{"formula": "tetragonal HfNbC2", "sg": "P4/mmm, no. 123", "case": "superlattice with a 1 + 1 repeat", "xc": "DFT (PBEsol)", "in-plane ρλ product [10⁻¹⁶ Ω m²]": 10.59, "ρλ along the c-axis [10⁻¹⁶ Ω m²]": 9.081, "Poisson's ratio (Voigt–Reuss–Hill average)": 0.202, "polycrystalline longitudinal sound velocity [km/s]": 7.318, "transverse acoustic velocity vT in polycrystalline form [km/s]": 4.474, "ΘD (elastic) [K]": 650.4}